* Ba1 P2 Si1 [C2/c, #15]: a calculation of effective masses (r2SCAN on HSE06's structure, without spin-orbit coupling) mean hole mass 2.54 mₑ, hole mass in the lightest direction 1.89 mₑ, hole mass in the heaviest direction 6.56 mₑ, density-of-states mass of the holes 6.90 mₑ, holes' distance to the next band at their edge 0.05 eV, holes' least distance to the next band, among the states near their edge 0.00 eV